First-principles data

Within r2SCAN with HSE06 band edges, vanadium substituting for tantalum in Sr2TaN3 (space group C2/c) (remark: further charges may be stable) is found to have an E(4+/+) - E_VBM of 0.01 eV, an E_CBM - E(4+/+) of 3.50 eV, an E(+/0) - E_VBM of 0.19 eV, an E_CBM - E(+/0) of 3.32 eV, an E(0/-) - E_VBM of 3.04 eV and an E_CBM - E(0/-) of 0.47 eV. Within DFT-r2SCAN, a neutral phosphorus vacancy (V_P) in SrCuP2O7 (space group P21/c) (site 4e at 0.33 0.19 0.01, P-rich) is found to have a defect formation energy (no ionic relaxation) of 16.09 eV and a change in total magnetization of 1 Bohr magnetons. A neutral Ni vacancy in pyrite-type NiS2 (space group Pa-3) (Ni-rich) was studied in DFT-r2SCAN, where its formation energy equals 2.2 eV. Within DFT-r2SCAN, a neutral scandium vacancy (V_Sc) in Sc4MgPd5 (space group P4/mmm) (site 2g at 0 0 0.4, Sc-rich) is found to have a formation energy of 2.2 eV. Within DFT-HSE06, a beryllium self-interstitial (Be_i) in CdBeTe2 (space group I-42d) (remark: further charges may be stable) is found to have an E(2+/0) - E_VBM of 1.51 eV, an E_CBM - E(2+/0) of 1.23 eV, an E(0/-) - E_VBM of 2.26 eV, an E_CBM - E(0/-) of 0.47 eV, an E(-/2-) - E_VBM of 2.54 eV and an E_CBM - E(-/2-) of 0.20 eV. Within r2SCAN+rVV10, a (11-1) slab of VPS4 (space group C2/m) (S termination above S, P and V) is found to have a surface formation energy of 0.4 J/m2. A (100) slab of pseudobrookite-type FeTi2O5 (FeTi2O5 termination above FeTi2O5, from the bulk band edges) was studied in r2SCAN+U, where its conduction band minimum below the vacuum level equals 3.8 eV. Al on Zr's site next to Ga on Hf's site in HfZrO4 (space group Pc) (an ordered alloy) was studied in PBE0 (remark: the host may rearrange around Al_Zr–Ga_Hf(+1); the host may rearrange around Ga_Hf(+1)), where its pair binding energy (positive means attraction) for (Al_Zr–Ga_Hf)[+] formed from Al_Zr[0] + Ga_Hf[+] equals 1.31 eV. A hydrogen interstitial defect (H_i) in ZrS3 (space group P21/m) was studied in DFT-HSE06, where its E(+/-) - E_VBM equals 1.23 eV and its E_CBM - E(+/-) equals 0.75 eV. A neutral Co vacancy in CoSb2O6 (space group P42/mnm) (Co-rich) was studied in r2SCAN+U, where its change in total magnetization equals 3 Bohr magnetons. Within r2SCAN+rVV10 with HSE06 band edges, iodine substituting for tellurium (I_Te) in BaTe3 (space group P-421m) (site 4e at 0.2 0.7 0.5) (remark: further charges may be stable) is found to have an E_ZPL (hole capture, initial charge 0) of 1.04 eV, a relaxation energy for hole capture in charge state 0 of 0.40 eV, an average vibrational quantum for hole capture by a center of charge 0 of 8 meV, a Huang–Rhys factor S (lower bound, hole capture, q = 0) of 48.4, a classical barrier height Eb for nonradiative h⁺ capture at q = 0 of 0.26 eV and a peak emission energy Eem for hole capture at charge 0 (if radiative) of 0.64 eV. Within r2SCAN+rVV10, a random alloy of WTe1.867S0.133 (space group P63/mmc) is found to have a mean W–Te NN distance of 2.72 angstrom and a mean W–S NN distance of 2.42 angstrom. A randomly mixed alloy of Mo(S1−xTex)2 (x = 0.3635) (space group R3m) was studied in r2SCAN+rVV10, where its mean Mo–S NN distance equals 2.41 angstrom and its mean Mo–Te NN distance equals 2.71 angstrom. Within DFT-HSE06, a (001) slab of La3CuO6 (space group P2/m) (half a plane of LaO2 termination above La, from the bulk band edges) is found to have a conduction band minimum below the vacuum level of 3.7 eV. Re on Mo's site in 2H-MoTe2 (space group P63/mmc) (in the growth that favours it most) was studied in r2SCAN+rVV10 with HSE06 band edges, where its defect formation energy at mid-gap equals 0.78 eV. A (110) slab of GdO2 (space group C2/m) (O termination above Gd) was studied in DFT-r2SCAN, where its perpendicular relaxation of the outermost oxygen atoms away from the slab's central plane equals -0.41 angstrom. Within r2SCAN with HSE06 band edges, an oxygen self-interstitial (O_i) in MgTa2O6 (space group Pbcn) is found to have a ZPL (e⁻ capture at q = +1) of 4.21 eV, a reorganization energy for electron capture by the q = +1 defect of 1.29 eV, an average phonon energy for electron capture in charge state +1 of 73 meV, a lower bound on the electron–phonon coupling strength (Huang–Rhys S) for electron capture at defect charge +1 of 17.6, a classical barrier for nonradiative electron capture in the +1 charge state of 1.65 eV and an emission peak energy for radiative electron capture in charge state +1 of 2.92 eV. Aluminum substituting for silicon (Al_Si) in Ca4Si2O7F2 (space group P21/c) (site 4e at 0.23 0.19 0.63) was studied in r2SCAN with HSE06 band edges, where its E(0/-) - E_VBM equals 1.34 eV and its E_CBM - E(0/-) equals 5.11 eV. Molybdenum substituting for vanadium (Mo_V) in SrSnV2O8 (space group C2/c) was studied in DFT-HSE06, where its E(+/0) - E_VBM equals 4.15 eV, its E_CBM - E(+/0) equals 0.71 eV, its E(0/-) - E_VBM equals 4.47 eV and its E_CBM - E(0/-) equals 0.39 eV. Within r2SCAN+rVV10 with HSE06 band edges, a bromine vacancy (V_Br) in NaLi2CuBr4 (space group I-42m) (in equilibrium with the phases into which the crystal would decompose) (remark: further charges may be stable) is found to have a defect formation energy at mid-gap of 2.55 eV. A mercury vacancy (V_Hg) in ordered Hg0.25Cd0.75Te (space group P-43m) was studied in DFT-HSE06, where its E(2+/0) - E_VBM equals 0.24 eV, its E_CBM - E(2+/0) equals 0.88 eV, its E(0/2-) - E_VBM equals 0.34 eV and its E_CBM - E(0/2-) equals 0.78 eV. A dilute Si impurity in ordered Sn0.25Ge0.75 (space group P-4m2) was studied in DFT-r2SCAN (remark: it replaces Sn), where its heat of solution ΔH_sol at the solubility limit equals -0.04 eV and its volume change equals -16.1 Å³ per solute atom. Within r2SCAN+rVV10, a neutral Ag vacancy in Ag2CdSnSe2S2 (space group Fmm2) (Ag-rich) is found to have a formation energy of 0.6 eV. Within DFT-HSE06, O on C's site next to Sc on Si's site in 4H-SiC (space group P63mc) is found to have an E(+/0) - E_VBM of 2.49 eV, an E_CBM - E(+/0) of 0.65 eV, an E(0/-) - E_VBM of 2.63 eV and an E_CBM - E(0/-) of 0.51 eV.